Simulation summary

hydroxylated monoclinic HfO2(-111), with 2.3 terminal OH and 2.3 bridging OH per nm², Hf atom (in C12H30HfN3; bonded to 3 N and C, and to 2 O of the surface) of the adsorbed product of the step O-H* + Hf(NEt2)4 → O-Hf(NEt2)3* + HNEt2, coverage 0.76 per nm² by HSE06 ΔSCF on r2SCAN+rVV10 geometries (remark: not checked against measurements; the product may have lower forms; less sure for a transition metal in a compound) -> core-level Hf 4f7/2 binding-energy shift (relative to Hf bonded to 4 N in gaseous Hf(NEt2)4) 0.61 eV
amorphous Si3N4 with 4.3 NH2 and 4.3 NH per nm², reaction [C2F3O2]* + HfCp(NMe2)3 → NMe2* + [C2F3O2]Hf(C5H5)(NMe2)2 (HfCp(NMe2)3 = (cyclopentadienyl)tris(dimethylamido)hafnium) at a full inhibitor layer of CF3COOH (bound by CF3COOH + NH2* → C2O2F3* + NH3; 3.4 per nm²), 1.16 nm² cell, gas at 10 Pa by transition-state theory on rev-vdW-DF2//r2SCAN+rVV10 (remark: not checked against measurements; a higher saddle may lie on the way; its edge-sharing tetrahedra may be unusually reactive; one patch of a glass that a learned potential made; the slab has a lower form; with estimated vibrations) -> base-10 logarithm of the per-site net rate in s⁻¹ at 150 °C, assuming no competing reactions -34.2, base-10 logarithm of the per-site net rate in s⁻¹ at 250 °C, assuming no competing reactions -28.5, base-10 logarithm of the per-site net rate in s⁻¹ at 350 °C, assuming no competing reactions -24.6
anatase-type TiO2 with Ti-site co-doping by 1 Zn and 2 Sb per 8 formula units, most stable configuration found, fully relaxed cell, P2 symmetry by r2SCAN+rVV10 (remark: not checked against measurements) -> O-projected weight of the valence band edge 0.82, Zn-projected weight of the valence band edge 0.13, Ti-projected weight of the valence band edge 0.05, fraction of Ti character at the bottom of the conduction band 0.98
orthorhombic molybdenum digermanide, after r2SCAN structural relaxation, unit cell with b < a < c by r2SCAN+SOC -> ballistic conductance per unit area across the (001) plane 0.0710 ×10¹⁵ S/m², ballistic conductance per unit area across the (100) plane 0.0669 ×10¹⁵ S/m², ballistic conductance per unit area across the (010) plane 0.0762 ×10¹⁵ S/m², ballistic conductance per unit area across the (110) plane 0.0754 ×10¹⁵ S/m², ballistic conductance per unit area across the (101) plane 0.0717 ×10¹⁵ S/m², ballistic conductance per unit area across the (011) plane 0.0776 ×10¹⁵ S/m²
CH2NH* → CHNH* + H* on the Si-terminated Mo5Si3(110) surface by RPBE//rev-vdW-DF2 -> Ea from the adsorbed reactant 1.18 eV, apparent activation barrier, referenced to the gas-phase reactant -0.20 eV
SrCp2 adsorbed on α-cristobalite SiO2(101) with 4.9 single silanols per nm², associative (non-dissociative) adsorption at 0.61 nm⁻² by RPBE-D3//r2SCAN+rVV10 (remark: the same calculation in r2SCAN+rVV10 missed its lab check) -> Ead (negative values indicate attraction to the surface) -1.29 eV
amorphous gallium-zinc oxide (1:5 Ga:Zn), Zn atom (bonded to 4 O; 3.63 Å from the defect) at an O vacancy (charge +2; the missing O was bonded to 1 Ga and 2 Zn; nearest metals Zn at 2.0 Å, Ga at 2.0 Å, Zn at 2.5 Å, Zn at 3.2 Å and Ga at 3.2 Å) by r²SCAN (remark: not checked against measurements; a learned potential made the glass; without the cell's charged background, about 0.2 eV higher per unit of positive charge; with the core hole its sign may differ) -> initial-state contribution to the Zn 1s binding energy shift from the average over Zn atoms in the defect-free film 0.00 eV, change in the atom's initial-state Zn 1s binding energy on introducing the defect 0.34 eV
SnO2 (space group P42/mnm) with 1.04% of the O atoms replaced by Cl (5.7×10²⁰ cm⁻³), periodic doping, neutral dopants in a C2v configuration, cell held at the pristine r2SCAN size and shape, no spin-orbit interaction by LAK on r2SCAN geometries (remark: the same calculation in HSE06 missed its lab check; another form is close in energy, and other methods may prefer it) -> EF relative to the VB edge 3.040 eV, increase in the optical gap ΔEg,opt 0.984 eV, optical (conductivity) effective mass of electrons 0.354 m_e, unscreened Drude plasma energy 1.50 eV
InGaZnO4 in the amorphous state, O atom (bonded to 2 In and 1 Ga at 1.84 to 2.12 Å), defect-free quenched configuration #2 by r²SCAN (remark: such values missed their lab check; a learned potential made the glass) -> C_Q(¹⁷O) 5.23 MHz, EFG asymmetry parameter η 0.59
interstitial H in amorphous Ga-Zn oxide (Ga:Zn = 1:1), charge -1, as a hydroxyl whose O is bonded to Ga at 1.83 Å, Zn at 2.03 Å, with the next O 1.69 Å from H by r²SCAN (remark: a learned potential made the glass; this method's wavenumbers just missed their lab check) -> harmonic O–H stretch wavenumber 3107 cm-1, interatomic distance of the O–H bond 0.997 Å, Bader charge of the hydrogen atom 0.62 e
monoclinic ZrO2(-111), hydroxylated (4.5 bridging OH per nm²), reaction O-H* + MoO2Cl2 → O-MoO2Cl* + HCl at a full inhibitor layer of butanethiol (bound by BuSH + OH* → C4H9S* + H2O; 3.0 per nm²), less one molecule per cell,, 10 Pa gas pressure, 1.33 nm² cell by transition-state theory on HSE06-D3(BJ)//r2SCAN+rVV10 (remark: not checked against measurements; from a constrained structure, not a true saddle; the products lie above the transition state; the separated products may be too high; with estimated vibrations) -> base-10 logarithm of the per-site net rate in s⁻¹ at 250 °C, assuming no competing reactions -1.7, base-10 logarithm of the per-site net rate in s⁻¹ at 400 °C, assuming no competing reactions 1.6, base-10 logarithm of the per-site net rate in s⁻¹ at 550 °C, assuming no competing reactions 3.6
CuAl (C2/m), Ti on Cu's site, the 4i Cu site whose nearest neighbor is Al at 2.49 Å, cell with β = 125° by r²SCAN (remark: not checked against measurements) -> formation energy above that of the most favorable Ti site, at the Cu-rich extreme where the formation energy of a native defect falls to zero 0.47 eV, formation energy above that of the most favorable Ti site, at the Al-rich extreme where the formation energy of a native defect falls to zero 0.00 eV, defect formation energy relative to the lowest-energy Ti site, with chemical potentials halfway between their extremes 0.02 eV
SiO2/Si(001), Si atom (bonded to 1 Cl at 2.06 Å and 3 Si at 2.32 to 2.41 Å; bonded to the added Cl; 0.8 Å into the Si from the interface) at a Si dangling bond (backed by three Si, a model of the Pb1 centre) with added Cl (charge 0; at the interface) in a stack by PBEsol ΔSCF on HSE06 geometries (remark: atoms' shifts narrowly missed their lab check; one small model of the interface; the frozen core made Si's shifts 12% too large in test molecules) -> Si 2p binding energy shift with respect to the same atom without the defect 0.64 eV, initial-state Si 2p binding energy shift relative to the same atom in the defect-free structure 0.67 eV, ΔEB^final(Si 2p), screening term only, vs. the same atom without the defect -0.03 eV
cyclohexene adsorbed on hydroxylated α-Al2O3(0001), with 15.3 bridging OH per nm², associative (non-dissociative) adsorption at 0.73 nm⁻² by r2SCAN+rVV10 (remark: not checked against measurements) -> Ead (negative values indicate attraction to the surface) -0.58 eV
4H-silicon carbide (No. 186), silicon monovacancy (V_Si), 4H polytype, quasicubic silicon site, +2 charge state, defect density 1 × 10²⁰ cm⁻³, without phonon-electron scattering, orientational average by r2SCAN + T-matrix and Boltzmann transport (remark: this method missed its lab check on dopants that give free carriers; the defect's scattering is probably a little low; the change in the bonds probably reaches beyond the atoms calculated; rough, as its electronic state depends on the k-points; a lower structure may have been missed; this charge state may not be the stable one; sensitive to a small gap between the defect's levels) -> thermal conductivity (lattice part, 200 K) 225 W m⁻¹ K⁻¹, thermal conductivity (lattice part, 400 K) 110 W m⁻¹ K⁻¹, thermal conductivity (lattice part, 600 K) 78.7 W m⁻¹ K⁻¹
InP (F-43m) with a substitutional cadmium concentration of 1.2×10²¹ cm⁻³ (6.25% of the indium sublattice), neutral dopants in a periodic supercell, lattice constants fixed at the undoped r2SCAN+rVV10 values, without SOC by TASK on r2SCAN geometries (remark: the same calculation in HSE06 missed its lab check) -> shift of the absorption onset to higher energy on adding as many holes to the rigid bands of the undoped host 0.502 eV, optical mass m_opt of the pristine host in the rigid-band approximation (RBA) at equivalent hole doping 0.520 m_e, unscreened plasma frequency ħω_p (rigid-band model of the undoped host, same hole density) 1.80 eV